Simulation summary

| Crystal | System | Functional | Remark | Shortest centre–ligand As–N bond distance [Å] | max. central atom-ligand distance d(As-N) [Å] | R_As–O [Å] | Nitrogen–arsenic–nitrogen angle [degrees] | N-As-O bond angle (min.) [degrees] | Maximum N–As–O valence angle [degrees] |
|---|---|---|---|---|---|---|---|---|---|
| gaseous As(NEtMe)2(OH)⁻ | doublet, anion of: bis(ethylmethylamino)(hydroxy)arsine | ωB97X-D3(BJ) | the ion is at best metastable | 1.868 | 2.034 | 2.056 | 88 | 87 | 159 |